Compound  System  Theory  ZPVE [eV]
gaseous NF2Br  name: bromodifluoroamine  ωB97X-D3(BJ)  0.239
gaseous RuEt(CO)2⁺  singlet, cation of: dicarbonyl(ethyl)ruthenium  ωB97X-D3(BJ)  2.255